DFT results

With r2SCAN meta-GGA, we obtain for Mg-decorated Σ11 (332)[1-10] STGB of FCC Cu (substitutional (Cu replaced), solute loading 3.34 atoms per nm²) a shortest Mg-Mg distance of 2.53 Å, a shortest Mg-Cu distance of 2.64 Å, a Bader charge of the Mg solute of 1.51 e and an expansion normal to the boundary, relative to the clean one of 0.11 Å.